At the HSE06-D3(BJ)//r²SCAN+rVV10 level, the reaction Hf(NMe2)4 → HfC8H24N4(H)* (in which the surface's O-H bond parts, with what it took from the surface in brackets; Hf(NMe2)4 = tetrakis(dimethylamido)hafnium) at a full inhibitor layer of benzoic acid (bound by PhCOOH + OH* → C7H5O2* + H2O; 5.0 per nm²), less one molecule per cell, on amorphous HfO2 with 6.7×10¹⁴ OH/cm² (cell footprint 1.19 nm²) (remark: not checked against measurements; from a constrained structure, not a true saddle; one patch of a glass that a learned potential made) shows a transition-state energy (relative to the separated reactants) of 0.84 eV and an activation barrier (from the adsorbed state) of 1.65 eV.